Q: What does PET-OMat-S+D3(BJ) (machine-learned potential) give for In2Ga3P4As [Imm2]?
A: The bulk modulus is 70 GPa.

Task: estimate the GGA-PBEsol result for GeSi5C6 [Pmm2] (remark: without LO-TO splitting).
Answer: highest zone-center phonon 892 cm⁻¹

Task: estimate the MS0 result for CuAuSn [I4/mmm] (+4.5% uniaxial strain along [110]).
Answer: density of states within about 0.2 eV of the Fermi level 0.288 states/eV per atom and uniaxial stress, positive in tension 2.941 GPa

Task: estimate the r²SCAN result for Ni3Zn [Pm-3m].
Answer: density 9.097 g/cm³, mean distance to the nearest neighbour 2.498 Å, lattice constant a 3.532 Å and mean distance from the Zn site to its 12 nearest neighbours 2.498 Å